Formula; Space group; Theory; Formation energy from the elements [eV per atom]
La2HfIn9; P4/mmm; r²SCAN; -0.44
Cs4Np3Si4O17; C2/m, monoclinic; r²SCAN; -3.02